First-principles data

formula	space group	system	method	remark	result
Mg2 N4 Nb1 Sc1	P2/m	negative charge carriers (e⁻)	r2SCAN with spin–orbit coupling	The undoped crystal's own electrons and holes change the coefficient by 10 μV/K or more up to 10¹⁸ per cm³ at 600 K and up to 10¹⁹ at 900 K, and the second set's often at heavier doping and lower temperature too. Those values hang on the gap, and on giving electrons and holes the same relaxation time. r2SCAN usually makes a gap too narrow. HSE06 gives these bands a gap of 1.08 eV	Seebeck coefficient at 600 K (doping 1e+18 per cm³) -435 μV/K; Seebeck coefficient at 600 K (doping 1e+19 per cm³) -290 μV/K; Seebeck coefficient at 600 K (doping 1e+20 per cm³) -129 μV/K
Ti2SnC MAX phase	P63/mmc	-	PBEsol with spin–orbit coupling	-	plasma energy (a) 5.0 eV; plasma energy (c) 3.2 eV
GaCl2	Pnna	-	r2SCAN+rVV10 and r2SCAN	-	electron Frohlich coupling 6.45; mean longitudinal polar phonon 18 meV
As2 K2 V1	Ibam	-	r2SCAN+rVV10	-	mean on site force constant (K) 30 N/m; mean on site force constant (V) 207 N/m; mean on site force constant (As) 108 N/m